Calculated properties

At the r2SCAN level, MnCo5 (C2/m, #12) shows a mean net atomic charge of Mn from Bader analysis of 0.45 e and a mean net atomic charge of Co from Bader analysis of -0.09 e.